Zn2SmNd (Fm-3m) by r²SCAN -> net moment 2.46 μB/atom
HfZrVSe6 (P3m1) by GGA-PBEsol -> net moment 0.12 μB/atom